Computed values

r²SCAN run on CrRh₂ (space group I4₁/amd, tetragonal), (001) surface plane, 5.6 Å thick (remark: doubtful) finished: electronic DOS in a window of about ±0.2 eV centered on the Fermi energy = 1.147 states/eV per atom, electron spin polarization in an energy window around E_F = 28.94 %, maximum site-projected spin moment = 3.375 μ_B
r²SCAN run on HfPt₈ (space group I4/mmm, tetragonal), (100) surface plane, 16.8 Å thick finished: electronic DOS in a window of about ±0.2 eV centered on the Fermi energy = 0.960 states/eV per atom
DFT-LDA run on CaNi₂Ga (space group P6₃/mmc, hexagonal) finished: electronic DOS in a window of about ±0.2 eV centered on the Fermi energy = 0.627 states/eV per atom
GGA-PBEsol run on Ti4NbCN4 (space group I4/mmm) finished: electronic DOS in a window of about ±0.2 eV centered on the Fermi energy = 0.401 states/eV per atom, polycrystalline shear modulus in the Voigt-Reuss-Hill approximation = 202.9 GPa, modulus of elasticity (Hill average) = 497.4 GPa, single-crystal elastic constant C11 = 556.0 GPa, single-crystal elastic constant C12 = 215.7 GPa, single-crystal elastic constant C13 = 130.6 GPa
DFT-LDA run on SrMgPt2Sn (space group I-4m2) finished: electronic DOS in a window of about ±0.2 eV centered on the Fermi energy = 0.453 states/eV per atom
r2SCAN+SOC run on Ta3Pd (space group Cmmm), (100) surface, 8.6 Å film finished: electronic DOS in a window of about ±0.2 eV centered on the Fermi energy = 0.989 states/eV per atom
r²SCAN run on Y₃PSb₂ (space group I4/mmm, tetragonal), (100) surface plane, 6.3 Å thick (remark: doubtful: the average over energy may be far from the value at the Fermi level itself, and can even change the other way) finished: electronic DOS in a window of about ±0.2 eV centered on the Fermi energy = 0.400 states/eV per atom
r²SCAN run on CoPtCu2 (space group P4mm) finished: electronic DOS in a window of about ±0.2 eV centered on the Fermi energy = 0.583 states/eV per atom, Fermi-surface average of v_F = 4.171 10⁵ m/s, electron spin polarization in an energy window around E_F = -45.37 %, polycrystalline shear modulus in the Voigt-Reuss-Hill approximation = 71.40 GPa, modulus of elasticity (Hill average) = 190.0 GPa, single-crystal elastic constant C11 = 327.4 GPa
r2SCAN+rVV10 run on CoCuAl₂ (space group Fm3̄m, cubic), (110) surface plane, 4.1 Å thick finished: electronic DOS in a window of about ±0.2 eV centered on the Fermi energy = 0.768 states/eV per atom
SOGGA run on Hf₂ZrTiN₄ (space group P3m1, trigonal), (112̄0) surface plane, 4.6 Å thick finished: electronic DOS in a window of about ±0.2 eV centered on the Fermi energy = 0.648 states/eV per atom
GGA-PBEsol run on Cr2AgS4 (space group C2/m) finished: electronic DOS in a window of about ±0.2 eV centered on the Fermi energy = 0.397 states/eV per atom, electron spin polarization in an energy window around E_F = 90.84 %, maximum site-projected spin moment = 2.463 μ_B
GGA-PBEsol run on HfAuAg (space group P4/nmm) finished: electronic DOS in a window of about ±0.2 eV centered on the Fermi energy = 0.455 states/eV per atom, polycrystalline shear modulus in the Voigt-Reuss-Hill approximation = 54.14 GPa, modulus of elasticity (Hill average) = 144.1 GPa, single-crystal elastic constant C11 = 178.6 GPa, single-crystal elastic constant C12 = 129.5 GPa, single-crystal elastic constant C13 = 117.4 GPa
PBEsol+SOC run on rock-salt AmP, (110) surface plane, 8.0 Å thick finished: electronic DOS in a window of about ±0.2 eV centered on the Fermi energy = 1.748 states/eV per atom, maximum site-projected spin moment = 5.945 μ_B, max. abs. orbital moment on a single atom = 1.144 μ_B
HSE12 run on Sn₃Sb₂As (space group I4/mmm, tetragonal), (001) surface plane, 17.9 Å thick (remark: doubtful) finished: electronic DOS in a window of about ±0.2 eV centered on the Fermi energy = 0.401 states/eV per atom
HSE run on TiNb₂Ru₃ (space group P4/mmm, tetragonal), (110) surface plane, 8.6 Å thick finished: electronic DOS in a window of about ±0.2 eV centered on the Fermi energy = 0.519 states/eV per atom
r²SCAN run on Hf4VN4 (space group I4/m), (110) surface, 9.8 Å film finished: electronic DOS in a window of about ±0.2 eV centered on the Fermi energy = 0.445 states/eV per atom
rVV10 run on PdIn₂, (111) surface slab, roughly 7 Å in thickness, outermost In sites occupied by Cd (remark: doubtful) finished: electronic DOS in a window of about ±0.2 eV centered on the Fermi energy = 0.480 states/eV per atom
HSE run on TiNb, (110) surface slab, around 14 Å in thickness finished: electronic DOS in a window of about ±0.2 eV centered on the Fermi energy = 1.364 states/eV per atom
r2SCAN-L run on Au₃Cu (space group P6₃/mmc, hexagonal) finished: electronic DOS in a window of about ±0.2 eV centered on the Fermi energy = 0.316 states/eV per atom
GGA-PBEsol run on CuInSn (space group F4̄3m, cubic), (110) surface plane, 17.8 Å thick (remark: doubtful) finished: electronic DOS in a window of about ±0.2 eV centered on the Fermi energy = 0.332 states/eV per atom
r²SCAN run on CaYPt4In2 (space group P-6m2), (11-20) surface, 6.8 Å film (remark: doubtful) finished: electronic DOS in a window of about ±0.2 eV centered on the Fermi energy = 0.376 states/eV per atom
r²SCAN run on ZrCo₂Ni₄ (space group I4/mmm, tetragonal), (101) surface plane, 3.7 Å thick finished: electronic DOS in a window of about ±0.2 eV centered on the Fermi energy = 0.928 states/eV per atom, electron spin polarization in an energy window around E_F = -58.55 %, maximum site-projected spin moment = 1.938 μ_B
r2SCAN+SOC run on CaLaSe₂ (space group I4₁/amd, tetragonal), (001) surface plane, 8.9 Å thick (remark: doubtful: the k-mesh, or the interpolation on it, may be too coarse) finished: electronic DOS in a window of about ±0.2 eV centered on the Fermi energy = 0.310 states/eV per atom
r²SCAN run on SrAg2GaSi (space group I4mm), (100) surface, 6.7 Å film finished: electronic DOS in a window of about ±0.2 eV centered on the Fermi energy = 0.526 states/eV per atom
WC run on B2 ScZn (space group Pm3̄m, cubic) finished: electronic DOS in a window of about ±0.2 eV centered on the Fermi energy = 0.977 states/eV per atom, Fermi-surface average of v_F = 3.393 10⁵ m/s
r2SCAN+rVV10 run on PtNi2Cu3 (space group R-3m), (0001) surface, 18.8 Å film finished: electronic DOS in a window of about ±0.2 eV centered on the Fermi energy = 0.683 states/eV per atom, electron spin polarization in an energy window around E_F = -50.88 %, maximum site-projected spin moment = 0.765 μ_B
GGA-PBEsol run on Ni2AuIn4, (10-11) film, about 7 Å thick (on the ordered crystal's own axes) finished: electronic DOS in a window of about ±0.2 eV centered on the Fermi energy = 0.585 states/eV per atom
optB88-vdW run on TaNb₂O₆ (space group P4₂/mnm, tetragonal), (101) surface plane, 8.6 Å thick finished: electronic DOS in a window of about ±0.2 eV centered on the Fermi energy = 0.394 states/eV per atom
r²SCAN run on Ba₂SrMg (space group P4mm, tetragonal), (110) surface plane, 9.0 Å thick finished: electronic DOS in a window of about ±0.2 eV centered on the Fermi energy = 1.351 states/eV per atom
HSE run on Ag5Cu4 (space group P31m), (10-10) surface, 16.5 Å film finished: electronic DOS in a window of about ±0.2 eV centered on the Fermi energy = 0.215 states/eV per atom
MS0 run on Mo₂IrCo (space group P4/mmm, tetragonal), (110) surface plane, 7.6 Å thick finished: electronic DOS in a window of about ±0.2 eV centered on the Fermi energy = 0.972 states/eV per atom
r2SCAN+SOC run on MgLa₄Cu (space group P4/mmm, tetragonal) finished: electronic DOS in a window of about ±0.2 eV centered on the Fermi energy = 1.341 states/eV per atom